Simulation summary

At the r2SCAN0 level, Be₂SSe (space group No. 115) (+1.6% uniaxial strain parallel to [110]) shows a calculated minimum direct band gap of 4.546 eV.
According to PET-OMat-S (machine-learned potential), Fe₂In₃ intermetallic (space group No. 164) has a ΔHf of 0.1 eV atom⁻¹.
At the r2SCAN level, ScAlB₂N₄ (space group No. 6) shows an average volume per atom of 9 Å³ per atom.
At the r2SCAN level, Ga₂Te₂Se (space group No. 109) shows a ΔHf of -0.4 eV atom⁻¹.
At the r2SCAN+rVV10 level, Hf₃Sn₂SSe₉ (space group No. 156) shows a ΔHf of -1.1 eV atom⁻¹.
According to PBEsol, beryllium zinc selenide (BeZnSe₂) (space group No. 8) has an average high-frequency dielectric constant of 6.719 and a polarization-averaged long-wavelength refractive index of 2.592.
According to HSE06, La2AgIn3 (space group Cm) has a calculated band gap of 0.0 eV.
According to PBEsol, CsKBe2Br6 (space group Cm) (+0.75% biaxial strain in the (100) plane) has an average high-frequency dielectric constant of 2.958 and a polarization-averaged long-wavelength refractive index of 1.720.
At the PET-OMat-S (machine-learned potential) level, Nb3Mo3RuRh (space group Pmm2) shows an average volume per atom of 16 Å³ per atom.
According to PBEsol, TaRh intermetallic (space group No. 123) (remark: without LO-TO splitting) has a maximum zone-center phonon frequency (no LO-TO splitting) of 200 cm^-1.
At the HSE06 level, beryllium cadmium oxide (BeCdO₂) (space group No. 122) (+1% uniaxial strain parallel to [100]) shows a calculated minimum direct band gap of 2.979 eV.
At the PBEsol level, potassium scandium thallium iodide (K₂ScTlI₆) (space group No. 146) (remark: without LO-TO splitting) shows a maximum zone-center phonon frequency (no LO-TO splitting) of 191 cm^-1.
At the PBEsol level, calcium tin oxide (Ca₆SnO₈) (space group No. 225) (P = 4.5 GPa) shows a lowest ω_opt(Γ) (< 0 if imaginary) of 132.0 cm^-1, a κl,avg (300 K) of 10.81 W/(m K) and an isotopically pure lattice thermal conductivity κ_pure at 300 K, averaged over x, y and z of 10.99 W/(m K).
At the HISS level, Ba₂SrLa₃Ca₆ intermetallic (space group No. 107) ((110) in-plane biaxial strain of +1.5%) shows a calculated band gap of 0.0 eV.
At the LDA level, potassium sodium zirconium oxide (KNaZr₂O₆) (space group No. 8) shows a ΔHf of -2.9 eV atom⁻¹.
According to HSE06, awaruite (Ni₃Fe) ((001) in-plane biaxial strain of -1.2%) (remark: without LO-TO splitting) has a maximum zone-center phonon frequency (no LO-TO splitting) of 310 cm^-1.
According to r2SCAN+D3(BJ)-ATM, CaY₂Zn₂Au intermetallic (space group No. 107) has a ΔHf of -0.5 eV atom⁻¹.
According to PBEsol, scandium platinum phosphide (ScPtP) (space group No. 216) has a bulk modulus B0 of 143 GPa.
At the r2SCAN level, Ti₆PdCu intermetallic (space group No. 200) shows a νH of 0.360, a speed of sound (longitudinal, polycrystalline) of 5.676 km s⁻¹, a S-wave velocity of the polycrystalline material of 2.656 km s⁻¹ and a θD from elastic constants of 355.0 K.
At the PBEsol level, CaLa2GeO (space group P4/mmm) shows an average volume per atom of 23 Å³ per atom.
At the MACE-MPA-0 (machine-learned potential) level, PdNi₂Ga intermetallic (space group No. 123) shows an average volume per atom of 13 Å³ per atom.
At the PBEsol level, disodium cyanamide (Na₂CN₂) (space group No. 12) shows a ΔHf of -0.5 eV atom⁻¹.
At the PET-OMAD-S (machine-learned potential) level, Ga4AsPSb2 (space group I-4) (+0.5% uniaxial strain along [100]) shows a lowest ω_opt(Γ) (< 0 if imaginary) of 67.17 cm^-1.
At the r2SCAN level, Mg₂Si₂PSbAs₂ (space group No. 5) ((001) in-plane biaxial strain of +1.5%) shows a lowest ω_opt(Γ) (< 0 if imaginary) of 81.88 cm^-1.